reaction CCHC* → CHC* + C* on Ru(0001) precovered with 3.9 CO per nm², simulation cell of 1.02 nm² in the surface plane by harmonic transition-state theory on rev-vdW-DF2 (remark: this method missed its lab check on clean surfaces' barriers) => lg(k_fwd/s⁻¹) at 200 °C 3.0, lg(k_fwd/s⁻¹) at 300 °C 4.9, lg(k_fwd/s⁻¹) at 400 °C 6.2, log10 of the site-normalized backward rate constant in s⁻¹ at unit coverages, 300 °C 2.7
the reaction Mo(PF2)(PF3)* → Mo(PF3)* + PF2* on Mo(110) by harmonic transition-state theory on r²SCAN+rVV10//rev-vdW-DF2 (remark: the same calculation in rev-vdW-DF2 missed its lab check on barriers) => lg(k_fwd/s⁻¹) at 200 °C 9.5, lg(k_fwd/s⁻¹) at 300 °C 10.1, lg(k_fwd/s⁻¹) at 400 °C 10.6, log10 of the site-normalized backward rate constant in s⁻¹ at unit coverages, 300 °C 10.7